Calculated properties

| compound | symmetry | case | functional | density of states within about 0.4 eV of the Fermi level [states/eV per atom] |
|---|---|---|---|---|
| hexagonal magnesium rhodium silicide (Mg2RhSi) | P6_3/mmc, hexagonal | neutral Rh-site vacancy, simulation box of 32 atoms | r2SCAN meta-GGA | 0.211 |